Formula & Space group & Case & Functional & Remark & Result & lab value \\
\hline
Al$_{2}$S$_{2}$Se & No. 44 & - & PBEsol on HSE06 bands with spin–orbit coupling & - & electron mobility at 300 K (mean over directions) 120.0 cm²/(V s); hole mobility at 300 K (mean over directions) 18.87 cm²/(V s) & - \\
CsKAg$_{2}$O$_{4}$ & No. 5 & - & SevenNet-l3i5 (machine-learned potential) & - & volume 23.7 Å³ per atom & - \\
BaSr2Mg & Fm-3m & - & HSE06 & - & lowest optical phonon at the zone centre (negative if imaginary) 79.38 cm⁻¹ & - \\
TaW & No. 35 & - & r2SCAN & - & resistivity at 300 K 9.3 μΩ cm & - \\
NiSi & No. 59 & - & r2SCAN & - & longest distance from Ni to its first shell of neighbours 2.648 Å & - \\
BaCaZn2Ge2 & P-3m1 & - & AM05 & - & density of states within about 0.2 eV of the Fermi level 0.192 states/eV per atom & - \\
AuZn$_{2}$Al$_{6}$ & No. 189 & - & HISS & without LO-TO splitting & highest zone-center phonon frequency 307 cm⁻¹ & - \\
InGaO$_{3}$ & No. 36 & +1.5% uniaxial strain along [100], other dimensions held & r2SCAN+D3(BJ) & without LO-TO splitting & highest zone-center phonon frequency 715 cm⁻¹ & - \\
SiO2 & P21/c & - & r2SCAN & - & lowest optical phonon at the zone centre (negative if imaginary) 27.29 cm⁻¹; mean electronic relative permittivity 2.208; long-wavelength refractive index (mean over directions) 1.486 & SiO2 (cristobalite): refractive index = 1.487 (at 589 nm); SiO2 (phase not stated): electronic permittivity = 2.3 (from n squared) \\
ScAl$_{2}$ & No. 191 & - & MACE-MPA-0 (machine-learned potential) & - & volume 18.3 Å³ per atom & - \\
InAlSb2 & R3m & +1.6% uniaxial strain along [11-20], other dimensions held & PBEsol & - & lowest optical phonon at the zone centre (negative if imaginary) 28.95 cm⁻¹ & - \\
Na$_{2}$YBiTe$_{4}$ & No. 10 & +1% biaxial strain in the (100) plane & PBEsol & - & static dielectric constant 24.1 & - \\
Sr2Ga2Al & Immm & - & MACE-MPA-0 (machine-learned potential) & doubtful: it relaxed to a cell whose proportions differ from the given one's by over 8% & bulk modulus 33 GPa & - \\
Ca2LaTaSe6 & R-3 & - & GAM & doubtful & mean electron effective mass 0.68 electron masses & - \\
MgCu$_{2}$Se$_{2}$ & No. 166 & - & PET-OMAD-S (machine-learned potential) & - & formation energy -0.51 eV per atom & - \\
CsLiSe & No. 129 & - & rev-vdW-DF2 & - & hole mass (harmonic mean over directions) 0.968 m_e; shear modulus (Hill average) 13.19 GPa; Young's modulus (Hill average) 32.92 GPa; elastic constant C11 40.96 GPa; elastic constant C12 11.27 GPa & - \\